W-Mn compound WMn₂ (Fd-3m, #227); MACE-MPA-0 (machine-learned potential); formation energy: -0.1 eV/atom
Cd₂Zn₄Se₃Te₃ (P3m1, #156); GGA-PBEsol; formation energy: -0.5 eV/atom
InSbO2 (R-3m); r2SCAN+D3(BJ); formation energy: -1.4 eV/atom
MgCdGe2As4 (P1); GGA-PBEsol; formation energy: -0.1 eV/atom
SnGe2STe2 (P-3m1); mBEEF (remark: doubtful: it includes the strain energy of another functional's geometry); formation energy: -0.1 eV/atom
KMg4Sb3 (R-3m); WC (remark: doubtful: it includes the strain energy of another functional's geometry); formation energy: -0.5 eV/atom
Hf-W-Mn compound HfWMn₄ (P-3m1, #164); GGA-PBEsol; formation energy: -0.2 eV/atom
scandium gallium silicide Sc₆GaSi (P-6m2, #187); r²SCAN; formation energy: -0.4 eV/atom
Mn-Al compound Mn₃Al (P4/mmm, #123); r²SCAN (remark: doubtful: a missing or small moment may come from starting with too little spin, or none); formation energy: 0.2 eV/atom
Nb₃PtS₆Se₂ (P3m1, #156); HSE (remark: doubtful: it includes the strain energy of another functional's geometry); formation energy: -0.9 eV/atom
Pt-Ni-Al compound Pt₂NiAl₃ (P-4m2, #115); GGA-PBEsol; formation energy: -0.6 eV/atom
calcium cadmium sulfide CaCd₂S₃ (C2/m, #12); r²SCAN; formation energy: -1.3 eV/atom